Within LAK on r2SCAN geometries, an In atom (bonded to 6 O; 3.65 Å from the defect) at an O vacancy (charge 0; the missing O was bonded to 1 In, 2 Ga and 1 Zn; nearest metals Ga at 1.5 Å, Ga at 1.7 Å, Zn at 2.2 Å, In at 2.4 Å and Ga at 3.5 Å) in InGaZnO4 (amorphous) (remark: such values missed their lab check, which had only other elements; a learned potential made the glass) is found to have a ¹¹⁵In quadrupolar coupling constant C_Q of 164 MHz.